Compound  Symmetry  Functional  Electronic mean free path ℓ at T = 300 K calculated with r²SCAN [nm]
MgB  R3̄m, no. 166  phonons alone in r2SCAN, at 300 K  28.6